## BaThS3 (space group Pnma, #62), point defect V_S
the study of a defect in HSE06 (on r2SCAN's structures) results
energy distance from the anion vacancy's deepest charge transition level to the closer band edge with the HSE06 hybrid functional: 1.07 eV
E_C − E_D (HSE06): 0.29 eV

## BaTiTeO6 (space group Pnma), O vacancy
the study of a defect in HSE06 (with r2SCAN's lattice and size correction) results
energy distance from the anion vacancy's deepest charge transition level to the closer band edge with the HSE06 hybrid functional: 1.72 eV
E_C − E_D (HSE06): 1.73 eV